DFT results

| Crystal | Symmetry | Functional | Remark | Formation energy [eV/atom] |
|---|---|---|---|---|
| InGa4N3As2 | R3m | r²SCAN | - | -0.2 |
| LuSc2InGaN5 | Imm2 | HSE | - | -1.1 |
| tetragonal Ru2GeZn | P4/mmm, tetragonal | PET-OMat-S (machine-learned potential) | - | -0.1 |
| hexagonal Li2Sr2PBi | P-6m2, hexagonal | GGA-PBEsol | - | -0.9 |
| tetragonal Cs2BaMgI2Br4 | I4/mmm, tetragonal | MACE-MPA-0+D3(BJ) (machine-learned potential) | - | -2.0 |
| triclinic Rb2LuGaBr5Cl | P1, triclinic | PET-OMAD-S (machine-learned potential) | - | -1.6 |
| rhombohedral Be6ZnS2Se5 | R3m, rhombohedral | r²SCAN | - | -1.0 |
| tetragonal HfV2In4 | I4/mmm, tetragonal | MS-PBEl | - | 0.1 |
| SnGeSSe | Pmn21 | rVV10 | - | -0.4 |
| monoclinic ordered Cd0.25Zn0.75Se0.5S0.25Te0.25 | Cm, monoclinic | PBEsol+D3 | doubtful: it includes the strain energy of another functional's geometry | -0.6 |
| Ti3MoC3N | Amm2 | SevenNet-l3i5 (machine-learned potential) | - | -0.9 |
| triclinic ordered Pt5Si0.5Ge0.5 | P-1, triclinic | GAM | doubtful: it includes the strain energy of another functional's geometry | -0.2 |
| In3AlN3Sb | Cm | MS-B86bl | - | 0.1 |
| ZrRuN | P4/nmm | BLYP | - | -1.0 |
| tetragonal Lu3Si2N3O4 | I-4m2, tetragonal | MACE-MPA-0 (machine-learned potential) | - | -2.3 |
| tetragonal MgZr2Al | I4/mmm, tetragonal | TM | - | -0.2 |